Computed values

compound & symmetry & case & theory & remark & result \\
\hline
cleavage of the Si–Si bond in the Si cluster model Si(SiH$_3$)(OH)$_2$-SiH$_3$ by aqueous OH⁻ & - & 1 M etchant, 6 more waters treated explicitly, associative channel & LC-ωPBE-D3(BJ)/SMD//B3LYP-D4 & this method missed its lab check; the change with temperature is unreliable & log10 of the per-bond transition state theory rate in s⁻¹ at 80 °C in 1 M etchant 5.0 \\
a shorted capacitor of polar (Pca21) Hf0.5Zr0.5O2 (111) between Pt(111) electrodes & - & 6 cation planes thick, ordered alloy, fcc Pt strained to fit the film, abrupt single-domain model, polarization counted from cubic fluorite, with W in place of all the outermost cations and 1 O added for each outermost cation at its top interface, polarized away from the top interface & TASK on r2SCAN+rVV10 geometries & not checked against measurements; an electrode reconstructed; sensitive to spin; the film became distorted at an interface & out-of-plane electric field E$_z$ inside the film (negative if antiparallel to P) 1.1 MV/cm \\
amorphous 4:1:1 indium-gallium-zinc oxide & - & O atom (bonded to 1 In and 2 Zn; 3.16 Å from the defect) at an O vacancy holding one H (charge +1; as H on metal; the missing O was bonded to 2 In, 1 Ga and 1 Zn; nearest metals Ga at 1.9 Å, In at 2.3 Å, Zn at 2.5 Å, In at 2.7 Å and In at 3.9 Å) & LAK on r2SCAN geometries & such values missed their lab check; a learned potential made the glass & ¹⁷O C_Q 4.29 MHz \\
fluorinated α-Al2O3(0001), with 15.3 F per nm² & - & ligand transfer F* + SiBr4 → Br* + SiFBr3, which hands Br to a top Al atom (originally bonded to 3 O and 3 F), 1.37 nm² cell & r2SCAN+rVV10 & a surface atom is also pulled from its site; the product has a lower form & reaction ZPE change, ΔZPE_rxn (separated products minus separated reactants) -0.01 eV \\
ruthenium monoaluminide (RuAl) & Pm-3m & cadmium on the ruthenium site, chemical potentials bounded by the elemental phases or spontaneous vacancy formation, competing compounds not considered & DFT (r2SCAN) & not checked against measurements & defect formation energy of dissolved Cd, Ru-rich chemical potentials, bulk Cd reference 0.97 eV; defect formation energy of dissolved Cd, Al-rich chemical potentials, bulk Cd reference -0.45 eV \\
adsorbate-free Ir(111) surface & - & ordered monolayer of the thiol C6HF5S (R-SH → RS* + ½ H2, R = pentafluorophenyl), 2-molecule cell, 3.14 molecules/nm² & BEEF-vdW on rev-vdW-DF2 geometries & not checked against measurements & work function Φ of the uncoated substrate 5.72 eV \\
(110) surface of diamond covered with hydrogen except at the reaction site & - & reaction H(g) + Cl* → HCl(g) (abstraction by a radical) at a surface C atom, with an H-terminated C neighbour, 1.07 nm² supercell & HSE06-D3(BJ)//r2SCAN+rVV10 & r2SCAN+rVV10 missed its lab check on barriers; no saddle was found & effective energy barrier including the desorption step (largest climb from any state to any later state) 0.20 eV \\
Al(N(CH$_3$)$_2$)(C$_2$H$_5$)(ads) on Al-terminated ZrAl$_3$(110) in the D0₂₃ structure & - & - & r2SCAN+rVV10//rev-vdW-DF2 & the same calculation in rev-vdW-DF2 missed its lab check & formation energy (reference phases: Al(s), CH$_4$(g), NH$_3$(g), H$_2$(g)) 1.52 eV \\